Calculated properties

1. a single Ru adatom on one layer of pseudomorphic Ni on Cu(100): transition-state theory on r2SCAN+rVV10 with PBEsol's prefactor (remark: not checked against measurements; the adatom is metastable, as it's lower once it enters or rearranges the surface; the added element's arrangement is assumed; the prefactor is assumed, and may be tenfold off) per-path rate constant for adatom exchange with a surface atom at 25 °C 3.9 s⁻¹, per-path rate constant for adatom exchange with a surface atom at 100 °C 990 s⁻¹, per-path rate constant for adatom exchange with a surface atom at 250 °C 550000 s⁻¹, per-path rate constant for adatom exchange with a surface atom at 400 °C 1.8e+07 s⁻¹